| Formula | Space group | Method | Result |
|---|---|---|---|
| ScHfPt4Ga2 | P-6m2 | r²SCAN | absorptive part of the interband relative permittivity at 0.5 eV 58; absorptive part of the interband relative permittivity at 0.75 eV 38; absorptive part of the interband relative permittivity at 1 eV 18; absorptive part of the interband relative permittivity at 1.25 eV 13; absorptive part of the interband relative permittivity at 1.5 eV 15; absorptive part of the interband relative permittivity at 2 eV 14 |
| AcB2O4I | P-1 | r²SCAN | mean atoms-in-molecules (AIM) charge on Ac 2.33 e; mean atoms-in-molecules (AIM) charge on B 2.42 e; mean atoms-in-molecules (AIM) charge on O -1.62 e; mean atoms-in-molecules (AIM) charge on I -0.69 e |
| CdCaSrO₂Cl₂ | Cm | r²SCAN | DOS effective mass md* of the conduction band 0.47 m0; effective DOS Nc (T = 300 K) 8e+18 per cm³; energy separation to the next conduction band 2.34 eV; mh 3.6 m0; hole DOS effective mass 6.5 m0; VB effective density of states at 300 K 4.1e+20 per cm³ |
| Li2PbThBr8 | P-1 | r2SCAN+rVV10 | theoretical VBM–CBM gap 3.56 eV |
| SiOF₂ | Pnna | r2SCAN+rVV10 | valence-band separation Ev1 − Ev2 0.00 eV |
| Sc3MgAl12 | P4/mmm | r²SCAN | resistivity–mean free path product along the worst axis 18.6 ×10⁻¹⁶ Ω m² |
| AlMg₅La₆ | Cmmm | r²SCAN | hyperbolic spectral bandwidth Δ(ħω) 0.00 eV; mean interband ε″ (800–2500 nm) 33 |
| C₈H₆FNO | P2₁ | r2SCAN+rVV10 | average electron effective mass 4.90 m0 |
| KNi2O4 | P-1 | HSE | theoretical smallest valence-to-conduction band separation at the same k-point 2.27 eV |
| Co₄MnTi₅ | P4/mmm | r²SCAN | resistivity–mean free path product along the worst axis 21.9 ×10⁻¹⁶ Ω m²; transport spin polarization Pt 47 % |
| CdTlKCl₄ | P2₁/m | r2SCAN+rVV10 | zz component of the Cd electric-field-gradient tensor in its principal axis system 4.12 ×10²¹ V/m²; cadmium electric field gradient (EFG) asymmetry parameter 0.63 |
| Al₄Zn₂Zr₃ | C2/m | r²SCAN | mean interband ε″ (800–2500 nm) 21 |
| PaCrCl₆ | C2/m | r2SCAN+U+rVV10 | Cr atomic magnetic moment μ(Cr) 3.44 μB; Pa atomic magnetic moment μ(Pa) 0.97 μB |
| MgNi4Au | F-43m | r²SCAN | absorptive part of the interband relative permittivity at 0.5 eV 118; absorptive part of the interband relative permittivity at 0.75 eV 63; absorptive part of the interband relative permittivity at 1 eV 41; absorptive part of the interband relative permittivity at 1.25 eV 28; absorptive part of the interband relative permittivity at 1.5 eV 20; absorptive part of the interband relative permittivity at 2 eV 18 |
| RbCmS4 | P4/nbm | HSE | theoretical smallest valence-to-conduction band separation at the same k-point 2.61 eV; theoretical SOC-corrected band gap 2.06 eV |
| Sc₃Sb₂S | P3̄m1 | r²SCAN | CIELAB lightness 71; CIELAB a* (+ red, − green) 1; colour coordinate b* 3; CIELAB chroma C* 3 |